compound & space group & system & theory & remark & result \\
\hline
IrMn2Hf3 & No. 123 & - & PBEsol+DMFT & - & highest long-lived on-site d-electron moment in the paramagnetic (PM) phase 0.445 Bohr magnetons; maximum short-time (τ = 0) d-shell moment 1.870 Bohr magnetons \\
MnBi2S4 & P-1 & Fe substituting for Mn (site 2 of 2), 1 in 4 & PBEsol+DMFT & not the ground state & highest long-lived on-site d-electron moment in the paramagnetic (PM) phase 4.772 Bohr magnetons; maximum short-time (τ = 0) d-shell moment 4.797 Bohr magnetons \\
Cs2NiCl5 & I4mm & - & PBEsol+DMFT & - & highest long-lived on-site d-electron moment in the paramagnetic (PM) phase 1.038 Bohr magnetons; maximum short-time (τ = 0) d-shell moment 1.387 Bohr magnetons \\
PtNi (001) surface & No. 141 & 9.5 Å thick film & PBEsol+DMFT & - & highest long-lived on-site d-electron moment in the paramagnetic (PM) phase 0.452 Bohr magnetons; maximum short-time (τ = 0) d-shell moment 1.069 Bohr magnetons; quasiparticle mass enhancement factor m*/m_b 1.740 \\
Ni2Sr2As2N & No. 2 & - & PBEsol+DMFT & - & highest long-lived on-site d-electron moment in the paramagnetic (PM) phase 0.098 Bohr magnetons; maximum short-time (τ = 0) d-shell moment 1.083 Bohr magnetons; quasiparticle mass enhancement factor m*/m_b 1.241 \\
Pd4Pt5FeMg4 & No. 12 & closely spaced impurity pair & PBEsol+DMFT & - & highest long-lived on-site d-electron moment in the paramagnetic (PM) phase 2.764 Bohr magnetons; maximum short-time (τ = 0) d-shell moment 2.890 Bohr magnetons \\
Cr2Ti & No. 227 & Mn_Ti, 1 out of 8 & PBEsol+DMFT & - & highest long-lived on-site d-electron moment in the paramagnetic (PM) phase 2.040 Bohr magnetons; maximum short-time (τ = 0) d-shell moment 2.855 Bohr magnetons \\
Ga2Cu4MnHf & No. 123 & - & PBEsol+DMFT & - & highest long-lived on-site d-electron moment in the paramagnetic (PM) phase 3.554 Bohr magnetons; maximum short-time (τ = 0) d-shell moment 3.688 Bohr magnetons \\